DFT results

DFT-PBE run on RuIrZnSn (1 1 0) in P4mm, 8.8-Å-thick slab (remark: doubtful: it includes the strain energy of another functional's geometry) finished: surface energy = 1.4 J/m²